DFT results

According to rVV10, Sb replacing Os in OsCl4 (osmium tetrachloride) (Cmmm) (1-in-6 replacement) (remark: doubtful) has a cell spin magnetic moment of 2.956 Bohr magnetons.
At the PBEsol+SOC level, Mn replacing W in CaWO4 (calcium tungstate) (C2/c) (1-in-4 replacement) shows a cell spin magnetic moment of 0.999 Bohr magnetons, a maximum local spin moment of 0.786 Bohr magnetons and a largest magnitude of the atomic orbital moment μ_L of 0.001 Bohr magnetons.
According to HSE06, a neutral missing O atom in Ba3SiO (Imma) (30 atoms per supercell) (remark: doubtful) has a cell spin magnetic moment of 0.500 Bohr magnetons and a maximum local spin moment of 0.014 Bohr magnetons.
At the r2SCAN level, Fe replacing Ge in cristobalite-type germanium dioxide (P4_12_12) (1-in-8 replacement) shows a cell spin magnetic moment of 4 Bohr magnetons and a maximum local spin moment of 3.075 Bohr magnetons.
According to PBEsol, Os replacing Fe (site 1 of 3) in Fe4OF7 (Imm2) (1-in-12 replacement) (remark: doubtful: the moment doesn't fit the electron count, so bands are partly filled on this k-mesh) has a cell spin magnetic moment of 2.892 Bohr magnetons and a maximum local spin moment of 3.583 Bohr magnetons.
According to PBEsol+D3, N replacing O (4-fold site) in NaC2O2 (P2_1/c) (6.25% N doping) has a cell spin magnetic moment of 1 Bohr magnetons and a maximum local spin moment of 0.537 Bohr magnetons.
According to r2SCAN, a neutral missing S atom (site 2 of 3) in a sheet of ordered VSnS1.5Se2.5 (36 atoms per supercell) has a cell spin magnetic moment of 8 Bohr magnetons and a maximum local spin moment of 1.575 Bohr magnetons.
According to PBEsol, Gd replacing Ca in cotunnite-type calcium fluoride (1-in-8 replacement) (remark: doubtful) has a cell spin magnetic moment of 6.248 Bohr magnetons and a maximum local spin moment of 6.254 Bohr magnetons.
According to LDA, Ga replacing Hg (site 1 of 2) in Hg3ZrSe2Cl6 (P2_1/c) (8.33% Ga doping) (remark: doubtful: the moment doesn't fit the electron count, so bands are partly filled on this k-mesh) has a cell spin magnetic moment of 0.748 Bohr magnetons and a maximum local spin moment of 0.151 Bohr magnetons.
According to TASK, Sn replacing Te in B3 beryllium telluride (1-in-27 replacement) has a cell spin magnetic moment of 1.978 Bohr magnetons and a maximum local spin moment of 0.585 Bohr magnetons.
According to r2SCAN, Au replacing Pd (site 1 of 2) in D022 VPd3 (1-in-24 replacement) (remark: doubtful) has a cell spin magnetic moment of 9.357 Bohr magnetons.
According to HSE06, Br replacing O (2-fold site) in Ba5V5O14 (P-3m1) (1-in-14 replacement) (remark: doubtful) has a cell spin magnetic moment of 4 Bohr magnetons and a maximum local spin moment of 2.255 Bohr magnetons.